First-principles data

Task: estimate the r2SCAN+rVV10 result for La$_{3}$ScSb$_{2}$ (Immm).
Answer: N(E$_{F}$) including spin-orbit coupling 0.86 per eV per atom

Task: estimate the r²SCAN result for Hf$_{2}$TaN$_{4}$ (Fd-3m).
Answer: N(E$_{F}$) including spin-orbit coupling 0.40 per eV per atom and cohesive energy per atom with spin-orbit coupling (SOC) 7.11 eV/atom

Q: What does r²SCAN give for PuZrH$_{4}$ (P4/mmm)?
A: The N(E$_{F}$) including spin-orbit coupling is 0.29 per eV per atom.

Q: What does r²SCAN give for MnPtZn$_{2}$ (Fm-3m)?
A: The N(E$_{F}$) including spin-orbit coupling is 0.30 per eV per atom and the cohesive energy per atom with spin-orbit coupling (SOC) is 3.27 eV/atom.